First-principles data

Formula	Symmetry	System	Functional	Shortest Ti–P bond length, q = +1 [Å]	Δr(Ti) from the lattice site, q = +1 [Å]	Shortest Ti–P bond length, q = 0 [Å]	Δr(Ti) from the lattice site, q = 0 [Å]	Shortest Ti–P bond length, q = -1 [Å]	Δr(Ti) from the lattice site, q = -1 [Å]
InAlP2	P-4m2, #115	substitutional Ti impurity at the In site	DD-RSH-CAM	2.39	0.01	2.46	0.01	2.51	0.01